Formula, Space group, System, Method, Remark, Result
β-trisilicon tetranitride, -, "native N interstitial, charge +2, spin 1/2, about Cs symmetry, nucleus: Si with 4 N at 1.68 to 1.94 Å, 2.48 Å from the atom with the most spin", HSE06, -, net spin on the atom (in its Voronoi cell) 0.031 electrons; net s spin on the atom (in its PAW sphere) 0.005 electrons; net p spin on the atom (in its PAW sphere) 0.019 electrons; net d spin on the atom (in its PAW sphere) 0.006 electrons
SiF3CH3* → SiF2CH3* + F* on the Si-terminated NiSi2(111) surface, -, -, rev-vdW-DF2, -, Si-F distance in the transition state (breaking bond) 1.79 Å; magnitude of the transition state's imaginary frequency (rigid slab) 102 cm-1; net Bader charge on the adsorbate in the transition state -0.41 e; zero-point correction to the forward barrier -0.04 eV
"dimerized Si0.5Ge0.5(100) (2×1) with one Cl at each end of every dimer, after O adsorption at an areal density of 19.6 atoms per nm²", -, "removal of one surface atom as SiO(g), surface area of 1.23 nm² per cell", RPBE//r2SCAN+rVV10, "not checked against measurements; a rebuilt layer, which a real surface needn't reach; an upper bound; one random arrangement of the alloy", "removal energy (at the easiest site found, with any ligands taken from the surface) 5.36 eV"
"vacant O site with NH introduced, near the interface of amorphous Al2O3 on amorphous InGaZnO4", -, 0.2 angstroms inside the InGaZnO4 (amorphous) from interface 1, HISS, one site in one model; a metastable level in HSE06; the same calculation in HSE06 missed its lab check, transition level above valence band of amorphous InGaZnO4 (+1/0) 1.68 eV
amorphous form of InGaZnO4, -, "O atom (bonded to 1 Ga and 2 Zn; 3.71 Å from the defect) at interstitial H (charge -1; as a hydroxyl; nearest metals Zn at 2.4 Å, Zn at 2.4 Å, Zn at 2.5 Å, In at 2.7 Å and Ga at 2.8 Å)", r2SCAN, "not checked against measurements; a learned potential made the glass; metals trap two of the electrons, and in HSE06 such forms are almost never as stable as charge +1; includes a lasting rearrangement of the glass; without the cell's charged background, about 0.2 eV higher per unit of positive charge; with the core hole its sign may differ", initial-state O 1s binding-energy shift (relative to its element's mean in the defect-free film) -0.41 eV; initial-state O 1s binding-energy shift (relative to the same atom without the defect) -0.07 eV
φ-AgIn2, I4/mcm, after r2SCAN structural relaxation, HSE06, -, "product ρλ of resistivity and mean free path (constant mean free path, along a) 9.44 ×10⁻¹⁶ Ω m²; product ρλ of resistivity and mean free path (constant mean free path, along c) 9.46 ×10⁻¹⁶ Ω m²; product ρλ of resistivity and mean free path (constant mean free path, from the conductivity's mean over directions) 9.44 ×10⁻¹⁶ Ω m²"
amorphous In-Zn oxide (In:Zn = 1:5), -, "O atom (bonded to 1 In and 3 Zn; 3.65 Å from the defect) at interstitial H (charge -1; as a hydroxyl; nearest metals In at 2.3 Å, Zn at 2.4 Å, Zn at 2.5 Å, Zn at 2.5 Å and Zn at 2.6 Å)", LAK on r2SCAN geometries, "such values missed their lab check; a learned potential made the glass; metals trap two of the electrons, and in HSE06 such forms are almost never as stable as charge +1", quadrupole coupling C_Q of ¹⁷O -2.31 MHz
a bilayer of WSSe (Se-W-S from the bottom) on MoSSe (Se-Mo-S from the bottom) in AbA CbC stacking, -, "sites lettered from the bottom, anions in capitals, strained to a common lattice", r2SCAN+rVV10, not checked against measurements, computed band gap 0.76 eV
"h-BN monolayer, free-standing, with a 21.8° tilt grain boundary of 5- and 7-membered rings with like-atom N-N bonds, and one Na atom", -, adatom site after deposition from below, r2SCAN+rVV10, this method missed its lab check, height above the sheet's mid-plane -2.91 Å
Cl⁺ fragment ion production via e⁻ + ScCl2(NCO) → ScCl(NCO) + Cl⁺ + 2e⁻ in the gas phase, -, -, PBE0-D3(BJ)//ωB97X-D3(BJ), not checked against measurements, thermochemical threshold energy at 0 K 18.20 eV
InP (F-43m) with O on 6.25% of the P sites (1.2×10²¹ cm⁻³), -, "periodic array of neutral dopants, at the undoped r2SCAN+rVV10 lattice, site symmetry -43m", r2SCAN, not checked against measurements, mean nearest-neighbor distance of O 2.306 Å; displacement of O from the lattice site 0.00 Å; mean nearest-neighbor distance of the replaced atom in the undoped host 2.549 Å
Si40O40N18C10H14 model of amorphous SiOCN with 11 at.% hydrogen, -, "one Xe atom, guest in the most stable position of one cell, its centre 2.91 Å from the nearest atom of the empty glass, nearest guest–host pair Xe–H at 2.91 Å", r2SCAN on r2SCAN+rVV10 geometries, not checked against measurements; the glass is a bond-switching model, "solution energy (from the free gas, negative if bound) -0.03 eV"